Computed values

Zn₆Ag₂Ir (space group C2/m)
functional: PBEsol
average volume per atom: 14.3 Å³ per atom

CoTa₂ (space group I4/mcm)
functional: PBEsol
electronic DOS in a window of about ±0.4 eV centered on the Fermi energy: 0.912 states/eV per atom

MnCoS₃ (100) surface (space group P2₁/m), 22.6 Å film
functional: PBEsol+DMFT
largest local d moment surviving at long times in the paramagnet: 3.030 μ_B
largest instantaneous d-electron local moment: 3.306 μ_B

Mo₂Nb₆Hf, (001)-oriented film, about 9 Å thick (on the ordered crystal's own axes), with V for the outermost Nb
functional: LDA
E_vac − EF: 3.43 eV

Al₄Ni₂HfY (010) surface (space group Amm2), 4.1 Å film
functional: r²SCAN+rVV10
computed band gap: 0.00 eV

PdSe (space group P42/mmc), (101) surface, 9.5 Å film
functional: v2-sregTM
remark: doubtful: the gap is so narrow that the bands may be crossed or inverted
computed band gap: 0.05 eV
experiment: bulk PdSe (P42/m): band gap 0.2 eV (thermal gap)

InKTe₂ (space group I4/mcm), neutral Vac_K defect, 32-atom cell
functional: PBEsol+D3(BJ)
remark: doubtful: the moment doesn't fit the electron count, so bands are partly filled on this k-mesh
net magnetic moment of the simulation cell (spin only): 0.720 μ_B
maximum spin magnetic moment on a single atom: 0.042 μ_B

TiAg₂MgS₄ (space group I4̄)
functional: PBEsol
elastic modulus C13: 59.53 GPa
elastic modulus C33: 75.28 GPa
elastic modulus C44: 14.22 GPa
isotropic Poisson ratio (VRH): 0.413
polycrystalline longitudinal elastic wave velocity vl: 4.542 km/s
speed of sound (shear waves, polycrystal): 1.745 km/s

Pt₃Zr₂S₅Se₅ (space group P3m1), neutral Vac_Se defect (site 5 of 5), 45-atom cell, from the pure elements
functional: PET-MAD-S 1.6+D3(BJ) (machine-learned potential)
ΔEf: 3.15 eV

GaPdSc (112̄0) surface (space group P6̄m2), 8.7 Å film
functional: r2SCAN
electronic DOS in a window of about ±0.2 eV centered on the Fermi energy: 0.646 states/eV per atom

MgZnSc4Se8 (space group F-43m)
functional: PET-MAD-S 1.6 (machine-learned potential)
speed of sound (shear waves, polycrystal): 2.506 km/s
elastic-constant Debye temperature TD: 287.8 K

CuPtRhNb (space group I4̄m2), Fe_Pt defect, 1 in 8
functional: r2SCAN
electronic DOS in a window of about ±0.4 eV centered on the Fermi energy: 0.458 states/eV per atom
spin polarisation near the Fermi level: -10.29 %
net magnetic moment of the simulation cell (spin only): 1.873 μ_B
maximum spin magnetic moment on a single atom: 2.583 μ_B